{"formula": "NaLi2AsO4", "sg": "Pmn21", "xc": "HSE06 hybrid DFT", "electronic dielectric constant": 2.52, "index of refraction (n)": 1.59, "birefringence δ": 0.012, "normal-incidence reflectance below the band gap": 0.052, "electronic polarizability [Å³ per formula unit]": 7.30}
{"formula": "AlCrSbO6", "sg": "P42nm", "xc": "HSE06 hybrid DFT", "electronic dielectric constant": 5.00, "index of refraction (n)": 2.24, "birefringence δ": 0.064, "normal-incidence reflectance below the band gap": 0.146, "electronic polarizability [Å³ per formula unit]": 12.2}